DFT results

Formula & Symmetry & Case & Method & Remark & Result \\
\hline
trigonal Re1 S4 Se2 V2 & P3m1, no. 156 & using the Ta₂ReS₄Se₂ cell parameters & rVV10 & - & computed band gap 0.00 eV \\
monoclinic Co3 Fe2 Ge1 & C2/m, no. 12 & - & PBEsol & - & mean distance from the Ge site to its 14 nearest neighbours 2.601 Å \\
tetragonal Co1 Hg4 Y5 & P4/mmm, no. 123 & - & PBEsol & - & volume 23.3 Å³/atom \\
triclinic C₁₄H₁₂Cl₆Si₂ & P-1, no. 2 & ε_biax = +1.5% in the (001) plane & r2SCAN+D3(BJ) & - & energy relative to the unstrained cell 0.253 meV/atom; mean in-plane stress, positive in tension 0.288 GPa \\
tetragonal Nb5 Si3 & I4/mcm, no. 140 & +3% [100] uniaxial strain, lateral dimensions fixed & r2SCAN & - & density of states within about 0.4 eV of the Fermi level 0.410 states/eV per atom; energy relative to the unstrained cell 16.97 meV/atom; uniaxial stress, positive in tension 10.83 GPa \\
rhombohedral Al3 Ga1 In3 P7 & R3m, no. 160 & ε_biax = +1% in the (0001) plane & HSE06 & - & computed smallest direct gap 1.937 eV; energy relative to the unstrained cell 2.277 meV/atom; mean in-plane stress, positive in tension 1.684 GPa \\
Mn2Ir5Rh5 & Pmmm & - & PBEsol & - & lattice constant a 3.779 Å; lattice constant b 3.787 Å; lattice constant c 11.30 Å; density 16.29 g/cm³; mean distance to the nearest neighbour 2.650 Å; shortest distance from Mn to its first shell of neighbours 2.650 Å \\
trigonal ordered PtSe₁.₂Te₀.₈ & P-3m1, no. 164 & - & rev-vdW-DF2 & - & density of states within about 0.4 eV of the Fermi level 0.364 states/eV per atom \\
tetragonal Ag2 Hg1 Pd4 Zn1 & P4/mmm, no. 123 & - & PET-MAD-S 1.6 (machine-learned potential) & - & bulk modulus 124 GPa \\
monoclinic Al1 O6 V2 & C2/m, no. 12 & - & r2SCAN & - & formation energy -2.71 eV/atom \\
UPt4Cd & F-43m & - & r2SCAN & not the ground state & density of states within about 0.2 eV of the Fermi level 1.279 states/eV per atom; spin polarisation near the Fermi level 73.85 %; largest spin moment on one atom 2.225 μB \\
W2CoPt & Pmmm & - & r2SCAN+SOC & - & density of states within about 0.2 eV of the Fermi level 0.602 states/eV per atom; largest spin moment on one atom 1.257 μB; largest orbital moment on one atom, in size 0.049 μB \\